Calculated properties

At the DFT (r2SCAN) level, the (110) surface of ScZrRuCo [P4mm] (4.5 Å film) (remark: doubtful) shows a maximum site-projected spin moment of 0.855 μB.
At the DFT (LDA) level, an AlInSrGe2(11-20) slab [P3m1] (6.5 Å slab) shows a DOS within ~0.2 eV of EF of 0.298 states/eV per atom.